Simulation summary

compound, system, theory, remark, result
"clean (010)-oriented NiSi surface (Pnma convention, b shorter than a and c)", "F atom (in F2S; bonded to S; F-S 1.62 Å) of reacted SF4 (split into F2S (on Ni) and 2 × F (on Si)), adsorbate coverage of 0.89 per nm²", PBEsol ΔSCF on r2SCAN+rVV10 geometries, "not checked against measurements; the thin slab distorts; the surface is metastable, as it has a lower form; other products may be lower", "ΔE_B(F 1s) + Φ(adsorbate-free surface), relative to the average over 4 F bonded to S in gaseous SF4 -3.93 eV"
adsorbate-free hexagonal-phase La2O3(0001), "ordered monolayer of the phosphonic acid C6H7O3P (R-PO(OH)2 → RPO3H* + H*, R = phenyl, H* on a surface anion), 3.74 molecules per square nanometre, with 2 in the computational cell", rev-vdW-DF2, "this kind of calculation missed its lab check; protons moved, so the layer isn't quite the equation's product; includes a rearrangement of the surface", "d_SAM (top uncoated-surface atom to top adsorbate atom, excl. H) 6.3 Å"